First-principles data

Formula; Space group; Functional; Result
KCrF3; C2/m; r²SCAN+U; "elastic modulus c44 13.8 GPa; elastic modulus c55 19.5 GPa; elastic modulus c66 15.0 GPa; elastic modulus c15 -6.9 GPa; elastic modulus c25 -0.7 GPa; elastic modulus c35 2.4 GPa"
SrZrSb2; R-3m; r²SCAN+rVV10; "elastic modulus c11 97.7 GPa; elastic modulus c12 28.6 GPa; elastic modulus c13 43.9 GPa; elastic modulus c33 92.4 GPa; elastic modulus c44 49.7 GPa; elastic modulus c14 21.9 GPa"
Cu2HgSnTe2Se2; C2; r²SCAN+rVV10; elastic modulus c46 -0.3 GPa
CaMn2PN; Cmcm; r²SCAN; "elastic modulus c11 163 GPa; elastic modulus c12 26.7 GPa; elastic modulus c13 50.0 GPa; elastic modulus c22 131 GPa; elastic modulus c23 16.3 GPa; elastic modulus c33 184 GPa"
BaCu2O2; I41/amd; r²SCAN; "elastic modulus c11 107 GPa; elastic modulus c12 39.6 GPa; elastic modulus c13 66.6 GPa; elastic modulus c33 158 GPa; elastic modulus c44 18.5 GPa; elastic modulus c66 16.1 GPa"
Y4Ni6Al23; C2/m; r²SCAN; "elastic modulus c11 185 GPa; elastic modulus c12 50.7 GPa; elastic modulus c13 71.0 GPa; elastic modulus c22 208 GPa; elastic modulus c23 80.9 GPa; elastic modulus c33 162 GPa"
Ir4InBi12; Im-3; r²SCAN+rVV10; "elastic modulus c11 173 GPa; elastic modulus c12 46.9 GPa; elastic modulus c44 34.0 GPa"
LaAg4Al2; I4/mmm; r²SCAN; "elastic modulus c11 149 GPa; elastic modulus c12 80.0 GPa; elastic modulus c13 50.5 GPa; elastic modulus c33 182 GPa; elastic modulus c44 30.3 GPa; elastic modulus c66 19.2 GPa"